At the GGA-PBEsol level, Li$_2$HgSiSeTe$_3$ (space group P1, No. 1) shows a m$_h$* (harmonic average over directions) of 1.134 m0.

According to r²SCAN, Cs$_2$PbO$_2$ (space group P-1, No. 2) has a m$_h$* (harmonic average over directions) of 2.252 m0.

According to TASK, CsRb$_2$Ag$_3$As$_2$ (space group R-3m, No. 166) ((0001) in-plane biaxial strain of -1.5%) (remark: doubtful) has a m$_h$* (harmonic average over directions) of 0.858 m0.

According to GGA-PBEsol, TiSnPt$_2$S$_8$ (space group C2/m, No. 12) (uniaxial strain ∥ [001]: +1.6%) (remark: doubtful) has a m$_h$* (harmonic average over directions) of 0.612 m0.

When unstrained Bi2Se3 (R-3m) is measured, the hole mass is 0.12 m_e. At the GGA-PBEsol level, orthorhombic Bi2Se3 (space group Pnma) (+2.25% shear strain between [010] and [001]) (remark: doubtful) shows a m$_h$* (harmonic average over directions) of 0.313 m0.

At the r²SCAN level, CsLi2AsO4 (space group I-42m) (remark: doubtful) shows a m$_h$* (harmonic average over directions) of 1.360 m0.

According to r²SCAN, InScN$_2$ (space group P-3m1, No. 164) (remark: doubtful) has a m$_h$* (harmonic average over directions) of 0.305 m0.

At the r²SCAN level, Zn5SeTe4 (space group Cm) shows a m$_h$* (harmonic average over directions) of 0.252 m0.

According to WC, GaAlPAs (space group P3m1, No. 156) has a m$_h$* (harmonic average over directions) of 0.195 m0.

According to rev-vdW-DF2, Zr$_2$PtS$_4$Se$_2$ (space group Cm, No. 8) has a m$_h$* (harmonic average over directions) of 0.450 m0.

At the r2SCAN-L level, Rb$_2$InGaAs$_2$O (space group Cm, No. 8) (at 3 gigapascals) (remark: doubtful) shows a m$_h$* (harmonic average over directions) of 0.443 m0.

According to rVV10, CH$_3$F (space group P2$_1$/c, No. 14) (remark: doubtful) has a m$_h$* (harmonic average over directions) of 2.891 m0.

According to r²SCAN, SnPtS$_4$ (space group P2/c, No. 13) has a m$_h$* (harmonic average over directions) of 0.846 m0 and an E − E(Imma ordering) of -11.39 meV per atom.

At the r2SCAN+D3(BJ) level, C$_{51}$H$_{33}$Cl$_3$O$_4$S$_4$ (space group P1, No. 1) (at 2 gigapascals) (remark: doubtful: the cell isn't fully relaxed) shows a m$_h$* (harmonic average over directions) of 3.824 m0.

According to r2SCAN+D3(BJ), C$_{10}$H$_9$BrClNO$_2$ (space group P2$_1$, No. 4) (at 4 gigapascals) has a m$_h$* (harmonic average over directions) of 2.828 m0.

At the HLE16 level, Mn$_2$GeBr$_6$ (space group P-31c, No. 163) (remark: doubtful) shows a m$_h$* (harmonic average over directions) of 5.054 m0.

At the vdW-DF2 level, TiBr$_2$I$_2$ (space group Cmmm, No. 65) (+5.4% shear, axes [001] and [100]) (remark: doubtful: the gap is so narrow that the bands may be inverted) shows a m$_h$* (harmonic average over directions) of 1.650 m0.

According to r²SCAN, FeSbTe (space group P2$_1$/c, No. 14) (uniaxial ε_[100] = +2.25%, ε$_⊥$ = 0) has a m$_h$* (harmonic average over directions) of 0.704 m0, a strain energy per atom of 6.813 meV per atom and a σ (uniaxial, tension positive) of 4.676 GPa.

According to r²SCAN, Na$_4$HgP$_2$ (space group R-3m, No. 166) has a m$_h$* (harmonic average over directions) of 0.829 m0.

According to OFR2, RbMgCuTe$_2$ (space group I-4m2, No. 119) (remark: doubtful) has a m$_h$* (harmonic average over directions) of 0.571 m0.

According to r2SCAN+rVV10, PO$_2$ (space group P2$_1$/c, No. 14) has a m$_h$* (harmonic average over directions) of 1.760 m0.

According to mBEEF, SnO (space group Cmce) (at 2 GPa) has a m$_h$* (harmonic average over directions) of 0.780 m0.

At the LDA level, C$_{11}$H$_{15}$CuCl$_2$N$_2$O$_2$ (space group P1, No. 1) shows a m$_h$* (harmonic average over directions) of 3.319 m0.

According to rVV10, C10H10Ru (space group Pnma) (+3% shear strain between [100] and [001]) has a m$_h$* (harmonic average over directions) of 4.543 m0, a strain energy per atom of 0.258 meV per atom and a shearing stress (τ) of 0.309 GPa.